Simulation summary

bare Ru(0001) as against amorphous Ta2O5 with 4.7 × 10¹⁴ OH/cm², initial uptake of bis(ethylcyclopentadienyl)ruthenium after the inhibitor acetylacetone (enol) (100 Pa; a layer with a one-molecule gap in each cell wherever it stays), p_precursor = 10 Pa / transition-state theory on optB88-vdW//r2SCAN+rVV10 (no better than guessing on published processes) (remark: r2SCAN+rVV10 missed its lab check on sticking probabilities; first steps on ideal surfaces, not a film's selectivity; one patch of a glass that a learned potential made; the limits are for a further step that takes 1 s or no time; the slab has a lower form; this approach missed its lab check on selectivity; uptake on Ru(0001) may be too high) / lower bound on the uptake rate on Ru(0001) relative to that on Ta2O5 at 150 °C, as log10: -0.1 / upper end of the range of log10(rate on Ru(0001) / rate on Ta2O5) for uptake at 150 °C: 18.4